DFT results

Within r²SCAN, a silicon substitutional on hafnium in ordered Hf0.5Zr0.5O2 (Pc, no. 7) (net spin 0 μB at charge 0 and 1 μB at charge -1, in a metastable form at charge 0) (remark: the host also self-traps holes; from an extrapolated curve; such barriers missed their lab check, and real ones can be far lower) is found to have a Marcus-theory energy barrier to hole capture, initial charge -1 of 0.78 eV. The hydrogen-nitrogen pair (H_i–N_O) in c-indium oxide (net spin 0 μB at charge +2 and 1 μB at charge +1, in a metastable form at charge +2) was studied in HSE06 (remark: one charge is never the lowest (negative U); a lower electronic state was found; one vibration describes it poorly; the host also self-traps holes; from an extrapolated curve; such barriers missed their lab check, and real ones can be far lower), where its Marcus-theory energy barrier to hole capture, initial charge +1 equals 0.22 eV. Within HSE06, a gold substitutional on tin in rutile tin dioxide (net spin 0 μB at charge +1 and 1 μB at charge 0) (remark: the carrier changes its orbital on the way; such barriers missed their lab check, and real ones can be far lower) is found to have a Marcus barrier for electron capture in charge state +1 of 0.01 eV, a ΔEb for hole capture, q = 0 (classical, from potential energy curves along the configuration coordinate) of 0.14 eV and a Marcus-theory energy barrier to hole capture, initial charge 0 of 0.12 eV. Au on Zr's site in monoclinic ZrO2 (P21/c) (net spin 0 μB at charge +1 and 1 μB at charge 0) was studied in DD-r²SCAN (remark: one charge is never the lowest (negative U); the carrier changes its orbital on the way; one vibration describes it poorly; the host also self-traps holes; from an extrapolated curve; such barriers missed their lab check, and real ones can be far lower), where its Marcus-theory energy barrier to hole capture, initial charge 0 equals 0.14 eV. A zinc substitutional on aluminum in corundum (alumina) (net spin 1 μB at charge 0 and 0 μB at charge -1) was studied in DD-r²SCAN (remark: the carrier changes its orbital on the way; such barriers missed their lab check, and real ones can be far lower), where its Marcus-theory energy barrier to hole capture, initial charge -1 equals 0.07 eV. The vacancy-silicon pair (V_C–Si_C) in 4H-silicon carbide (on the quasi-cubic site of C and the quasi-cubic site of C, net spin 0 μB at charge +2 and 1 μB at charge +1) was studied in HISS (remark: such barriers missed their lab check, and real ones can be far lower), where its Marcus barrier for electron capture in charge state +2 equals 0.94 eV, its ΔEb for hole capture, q = +1 (classical, from potential energy curves along the configuration coordinate) equals 0.42 eV and its Marcus-theory energy barrier to hole capture, initial charge +1 equals 0.37 eV. Within DD-r²SCAN, the vacancy-hafnium pair (V_Ga–Hf_Ga) in monoclinic gallium oxide (on the Ga site with 4 O neighbours at a mean 1.84 Å and the Ga site with 4 O neighbours at a mean 1.84 Å, net spin 2 μB at charge 0 and 1 μB at charge -1) (remark: it has rearranged away from the named sites; one charge is never the lowest (negative U); the host also self-traps holes; such barriers missed their lab check, and real ones can be far lower) is found to have a Marcus-theory energy barrier to hole capture, initial charge -1 of 0.34 eV. A boron substitutional on silicon in hafnium silicate (HfSiO4) (I41/amd, no. 141) (net spin 2 μB at charge +1 and 1 μB at charge 0) was studied in DD-r²SCAN (remark: the same atoms are lower as another defect; the carrier changes its orbital on the way; such barriers missed their lab check, and real ones can be far lower), where its Marcus-theory energy barrier to hole capture, initial charge 0 equals 0.00 eV. Within HSE06, a phosphorus antisite on the gallium site in gallium phosphide (GaP) (net spin 0 μB at charge +2 and 1 μB at charge +1) (remark: other motions may carry the capture; such barriers missed their lab check, and real ones can be far lower) is found to have a Marcus barrier for electron capture in charge state +2 of 0.35 eV. Within HISS, the vacancy-zirconium pair (V_O–Zr_Si) in quartz (silica) (P3221, no. 154) (net spin 0 μB at charge 0 and 1 μB at charge -1) (remark: such barriers missed their lab check, and real ones can be far lower) is found to have a Marcus barrier for electron capture in charge state 0 of 0.03 eV. Within HISS, Ti on Hf's site next to interstitial H in monoclinic HfO2 (P21/c) (net spin 0 μB at charge -1 and 1 μB at charge -2, in a metastable form at charge -2) (remark: one charge is never the lowest (negative U); the pair isn't bound at some charges; other motions may carry the capture; one vibration describes it poorly; the host also self-traps holes; such barriers missed their lab check, and real ones can be far lower) is found to have a Marcus-theory energy barrier to hole capture, initial charge -2 of 1.50 eV. The hydrogen-nitrogen pair (H_i–N_As) in gallium arsenide (GaAs) (net spin 1 μB at charge 0 and 0 μB at charge -1, in a metastable form at charge 0) was studied in HISS (remark: one vibration describes it poorly; the carrier changes its orbital on the way; from an extrapolated curve; such barriers missed their lab check, and real ones can be far lower), where its Marcus barrier for electron capture in charge state 0 equals 0.01 eV, its ΔEb for hole capture, q = -1 (classical, from potential energy curves along the configuration coordinate) equals 0.00 eV and its Marcus-theory energy barrier to hole capture, initial charge -1 equals 0.00 eV. The indium-aluminum pair (In_Si–Al_Si) in silicon (Si) (net spin 0 μB at charge 0 and 1 μB at charge -1) was studied in HSE06 (remark: such barriers missed their lab check, and real ones can be far lower), where its Marcus barrier for electron capture in charge state 0 equals 0.09 eV and its Marcus-theory energy barrier to hole capture, initial charge -1 equals 0.19 eV. A carbon substitutional on oxygen in magnesium oxide (MgO) (net spin 3 μB at charge +1 and 2 μB at charge 0) was studied in HISS (remark: the carrier changes its orbital on the way; such barriers missed their lab check, and real ones can be far lower), where its Marcus barrier for electron capture in charge state +1 equals 2.23 eV, its ΔEb for hole capture, q = 0 (classical, from potential energy curves along the configuration coordinate) equals 0.70 eV and its Marcus-theory energy barrier to hole capture, initial charge 0 equals 0.62 eV.